First-principles data

We ran harmonic transition-state theory on RPBE//rev-vdW-DF2 on H transfer from NH3* to hfac* to form Hhfac* and NH2* on the Ir(100) surface (Hhfac: hexafluoroacetylacetone (enol), hfac: hexafluoroacetylacetonate) and found that its log10 of the reverse rate coefficient in s⁻¹ per surface site at 300 °C, for unit coverages of the reacting species is 4.9. When a C atom (bonded to O and 2 C; one of 3 alike) of intact adsorbed Ru(acac)3 on bare Ru(0001) surface (coverage 0.63 per nm²) is calculated with r2SCAN+rVV10 (remark: partly dissociated, with a bond stretched by over 18%), the C–O bond length is 1.29 Å, the d_min(C–C) is 1.40 Å, the longest C–C bond length is 1.49 Å and the z coordinate relative to the highest non-hydrogen atom of the slab without adsorbate is 3.3 Å.